Computed values

formula & space group & system & method & result \\
\hline
gallium indium arsenide GaInAs$_{2}$ & R$\bar{3}$m, No. 166 & - & PBEsol & density of electronic states g(E) within roughly 0.2 eV on either side of the Fermi level 0.549 states/eV per atom; ⟨v$_{F}$⟩ 7.952 10⁵ m/s; shear modulus (VRH average) 24.53 GPa; VRH Young's modulus 66.47 GPa; elastic constant C$_{11}$ 106.5 GPa; elastic constant C$_{12}$ 53.44 GPa \\
L12 ScPt$_{3}$ & - & +4.5% uniaxial strain along [001] & LDA & density of electronic states g(E) within roughly 0.2 eV on either side of the Fermi level 0.668 states/eV per atom; ⟨v$_{F}$⟩ 3.888 10⁵ m/s; strain-induced change in total energy 20.87 meV atom⁻¹; uniaxial stress (tension positive) 9.991 GPa \\
Mg3BPb & Pm-3m & - & PBEsol & density of electronic states g(E) within roughly 0.2 eV on either side of the Fermi level 0.509 states/eV per atom \\
calcium ruthenium phosphide CaRu$_{2}$P$_{2}$ & I4/mmm, No. 139 & on the lattice of LaRu2P2 & LDA (VWN) & density of electronic states g(E) within roughly 0.2 eV on either side of the Fermi level 0.345 states/eV per atom \\